DFT results

| crystal | space group | functional | states at the Fermi level [per eV per atom] |
|---|---|---|---|
| triclinic LaAg2CuF8 | P-1 | r2SCAN+U | 0.40 |
| tetragonal NdRhSi3 | I4mm | r²SCAN | 0.33 |